Computed values

HSE06 run on c-Si, substitutional gold dopant neighboring a substitutional nitrogen dopant, charge +1, spin 1/2, about C1 symmetry, nucleus: Si with 4 Si at 2.35 to 2.36 Å, 3.76 Å from the atom with the most spin (remark: the isotropic part lacks core polarization) finished: Fermi-contact hyperfine coupling a for silicon-29 = -17.0 MHz, ²⁹Si anisotropic HFCC A_aniso (A∥ = A_iso + 2A_aniso) = -4.78 MHz
r2SCAN on HSE06 geometries run on 4H-SiC, chlorine replacing carbon neighboring the silicon vacancy, 4H polytype, charge 0, spin 1/2, on the hexagonal site of C and the quasi-cubic site of Si, about C1 symmetry, nucleus: Si with 4 C at 1.83 to 1.90 Å, 1.83 Å from the atom with the most spin (remark: the isotropic part lacks core polarization) finished: Fermi-contact hyperfine coupling a for silicon-29 = 31.6 MHz, ²⁹Si anisotropic HFCC A_aniso (A∥ = A_iso + 2A_aniso) = 0.86 MHz
r2SCAN on HSE06 geometries run on beta-Si3N4 [P63/m], Zr on Si's site, charge -1, spin 1/2, about Cs symmetry, nucleus: Si with 4 N at 1.73 to 1.74 Å, 4.59 Å from the atom with the most spin (remark: the isotropic part lacks core polarization) finished: Fermi-contact hyperfine coupling a for silicon-29 = -59.3 MHz, ²⁹Si anisotropic HFCC A_aniso (A∥ = A_iso + 2A_aniso) = -3.16 MHz